Calculated properties

At the DD-r2SCAN level, a pair made of an oxygen monovacancy and carbon replacing oxygen in Hf1 O2 [Pca2_1] (energetically preferred configuration in each charge state) (remark: not checked against measurements) shows a V_rel (q = 0) of 4.7 Å^3, a dE_f/dε for biaxial strain in the (001) plane, tension positive, q = 0 of 0 meV/% and a slope of defect formation energy vs. axial tensile strain, uniaxial stress in the [100] direction, q = 0 of 93 meV/%.
According to r²SCAN, ruthenium replacing silicon in 3C-SiC (energetically preferred configuration in each charge state) (remark: not checked against measurements) has a V_rel (q = 0) of 5.4 Å^3, a dE_f/dε for biaxial strain in the (001) plane, tension positive, q = 0 of -103 meV/% and a slope of defect formation energy vs. axial tensile strain, uniaxial stress in the [110] direction, q = 0 of -55 meV/%.